Calculations on a substitutional Mn atom in Ag (Fm-3m, no. 225) with r2SCAN + defect scattering theory (remark: the functionals differ widely) yield a Δρ0/c in the dilute limit of 1.85 μΩ cm per at.%.